W2V3C5 (I-4m2) was studied in DFT-r2SCAN, where its calculated density equals 8.050 g/cm³, its mean nearest-neighbour (NN) spacing equals 1.973 Å, its lattice constant a equals 3.235 Å, its unit-cell edge length c equals 22.88 Å and its ⟨dNN⟩ (V site, 4-fold coordination) equals 1.962 Å.

ZrNbPd2Si4 (Pm) was studied in DFT-PBEsol, where its calculated density equals 6.829 g/cm³, its mean nearest-neighbour (NN) spacing equals 2.501 Å, its lattice constant a equals 4.825 Å, its b equals 3.697 Å, its unit-cell edge length c equals 6.944 Å and its ∠(a, c) of the conventional cell equals 91.07 °.

H2 Mo1 O6 Si1 (R-3, rhombohedral) was studied in DFT-PBE, where its calculated density equals 4.785 g/cm³, its mean nearest-neighbour (NN) spacing equals 1.546 Å, its lattice constant a equals 4.475 Å, its unit-cell edge length c equals 13.33 Å and its ⟨dNN⟩ (Si site, 6-fold coordination) equals 1.814 Å.

Hg3SeTe2 (Imm2) was studied in DFT-PBEsol, where its calculated density equals 7.938 g/cm³, its mean nearest-neighbour (NN) spacing equals 2.718 Å, its lattice constant a equals 4.526 Å, its b equals 13.57 Å, its unit-cell edge length c equals 6.376 Å and its ⟨dNN⟩ (Hg site, 4-fold coordination) equals 2.769 Å.

Within DFT-PBEsol, CoNbO4 (Cmmm) is found to have a calculated density of 5.952 g/cm³, a mean nearest-neighbour (NN) spacing of 1.907 Å, a lattice constant a of 6.330 Å, a b of 6.404 Å, a unit-cell edge length c of 2.971 Å and a ⟨dNN⟩ (Co site, 6-fold coordination) of 1.896 Å.

Within DFT-PBEsol, Al1 C1 Nb1 Ti1 (R3m, rhombohedral) is found to have a calculated density of 5.316 g/cm³, a mean nearest-neighbour (NN) spacing of 2.307 Å, a lattice constant a of 3.045 Å, a unit-cell edge length c of 20.98 Å and a ⟨dNN⟩ (Al site, 12-fold coordination) of 2.969 Å.

Within rev-vdW-DF2, Pt1 S2 Se4 Zr2 (P3m1, trigonal) is found to have a calculated density of 6.131 g/cm³, a mean nearest-neighbour (NN) spacing of 2.587 Å, a lattice constant a of 3.703 Å, a unit-cell edge length c of 17.27 Å and a ⟨dNN⟩ (Zr site, 6-fold coordination) of 2.659 Å.

B1 Li1 O4 Si1 (I-4, tetragonal) was studied in DFT-r2SCAN, where its calculated density equals 2.771 g/cm³, its mean nearest-neighbour (NN) spacing equals 1.570 Å, its lattice constant a equals 4.391 Å, its unit-cell edge length c equals 6.829 Å and its ⟨dNN⟩ (Si site, 4-fold coordination) equals 1.630 Å. As measured, B1 Li1 O4 Si1 (I-4) has a = 4.399, c = 6.837 Å.

Within DFT-r2SCAN, Ba1 O3 Ta1 (Pm-3m, cubic) is found to have a calculated density of 8.850 g/cm³, a mean nearest-neighbour (NN) spacing of 2.218 Å, a lattice constant a of 4.096 Å and a ⟨dNN⟩ (Ta site, 6-fold coordination) of 2.048 Å.

Within DFT-PBE, Ge2 Pt5 Ru1 Si1 (Pm, monoclinic) is found to have a calculated density of 14.86 g/cm³, a mean nearest-neighbour (NN) spacing of 2.444 Å, a lattice constant a of 6.413 Å, a b of 3.759 Å, a unit-cell edge length c of 6.476 Å and a ∠(a, c) of the conventional cell of 116.6 °.

Li2 Mo1 O6 Ti1 (R3, rhombohedral) was studied in DFT-PBE, where its calculated density equals 4.065 g/cm³, its mean nearest-neighbour (NN) spacing equals 1.870 Å, its lattice constant a equals 5.108 Å, its unit-cell edge length c equals 13.76 Å and its ⟨dNN⟩ (Ti site, 6-fold coordination) equals 2.016 Å.

Within DFT-PBE, Co6GeSi (P4/mmm) is found to have a calculated density of 8.564 g/cm³, a mean nearest-neighbour (NN) spacing of 2.471 Å, a lattice constant a of 3.532 Å, a unit-cell edge length c of 7.060 Å and a ⟨dNN⟩ (Co site, 12-fold coordination) of 2.497 Å.